* LiZnP (space group P4/nmm): r2SCAN volumetric mass density 3.54 g/cm³, cohesion energy 2.74 eV atom⁻¹
* SrTl2In (space group P4/mmm): r2SCAN spectral width of the hyperbolic region 0.00 eV, metric chroma (C*) 4, CIE 1976 lightness (L*) 93, CIELAB a* -1, CIE b* 3, minimum plasma energy over polarizations 7.26 eV
* LiPt2Cu2 (space group No. 166): r2SCAN phonon-limited resistivity along the most conductive direction at room temperature 3.17 μΩ cm, ρ_max/ρ_min over crystal directions 7.16, ρ_ph(77 K) from Ziman's formula with r2SCAN 0.72 μΩ cm, temperature coefficient of resistivity (TCR) due to electron-phonon scattering at room temperature, calculated with r2SCAN 0.361 % per K, Drude mean free time of electrons at room temperature from the r2SCAN functional 23.7 fs, intraband plasma energy at the r2SCAN level 6.81 eV
* cotunnite-type SnCl2: r2SCAN+rVV10 net magnetic moment μ 0.00 μB/atom